amorphous In-Ga-Zn-O (In:Ga:Zn = 1:3:6), O atom (bonded to 1 Ga and 3 Zn; 3.54 Å from the defect) at an O vacancy holding two H (charge +2; as one H on metal and a hydroxyl; the missing O was bonded to 1 In, 1 Ga and 2 Zn; nearest metals Ga at 1.9 Å, Zn at 2.0 Å, Zn at 2.2 Å, In at 3.1 Å and Ga at 3.5 Å) by LAK on r2SCAN geometries (remark: such values missed their lab check; a learned potential made the glass) → quadrupole coupling C_Q of ¹⁷O 1.83 MHz
a-InGaZnO₄, O atom (bonded to 1 In, 1 Ga and 1 Zn; 2.42 Å from the defect) at interstitial H (charge -1; as a hydroxyl; nearest metals Zn at 2.6 Å, Zn at 2.7 Å, In at 2.7 Å, In at 2.9 Å and Zn at 3.4 Å) by r2SCAN (remark: such values missed their lab check; a learned potential made the glass; it may ionize in a larger cell; metals trap two of the electrons, and in HSE06 such forms are almost never as stable as charge +1; the sign means little, as η is near 1) → quadrupole coupling C_Q of ¹⁷O 3.96 MHz, field-gradient asymmetry η 0.92